DFT results

Formula  Case  Functional  Remark  Initial-state Ga 1s binding-energy shift (relative to its element's mean in the defect-free film) [eV]  Initial-state Ga 1s binding-energy shift (relative to the same atom without the defect) [eV]
amorphous InGaZnO4  Ga atom (bonded to 4 O; 3.97 Å from the defect) at interstitial H (charge +1; as a hydroxyl; nearest metals Zn at 2.5 Å, Ga at 2.5 Å, In at 2.6 Å, Zn at 2.6 Å and In at 2.9 Å)  DFT-r2SCAN  not checked against measurements; a learned potential made the glass; includes a lasting rearrangement of the glass; without the cell's charged background, about 0.2 eV higher per unit of positive charge; with the core hole its sign may differ  0.17  0.03
amorphous Ga2O3  Ga atom (bonded to 4 O; 3.42 Å from the defect) at an O vacancy holding two H (charge +2; as one H on metal and a hydroxyl; the missing O was bonded to 3 Ga; nearest metals Ga at 1.8 Å, Ga at 1.8 Å, Ga at 2.6 Å, Ga at 3.1 Å and Ga at 3.5 Å)  DFT-r2SCAN  not checked against measurements; a learned potential made the glass; without the cell's charged background, about 0.2 eV higher per unit of positive charge; with the core hole its sign may differ  0.52  0.57